Simulation summary

HSE06 run on Mg2CdHgSe4 (I-42m), Bi substituting for Hg, 1 in 4 finished: substitution energy = 1.9 eV